Calculated properties

ordered HfSe1.75Te0.25 [Cm, no. 8] by optB88-vdW (remark: without LO-TO splitting) -> maximum zone-center phonon frequency (no LO-TO splitting) 213 cm^-1